With r2SCAN, we obtain for cubic Ho6Tl2C (1 1 0) (Fm-3m) an E_surf of 1.23 J/m^2.
Calculations on tetragonal Zr4CuP (1 0 1) (P4/mcc) with r2SCAN yield an E_surf of 1.78 J/m^2.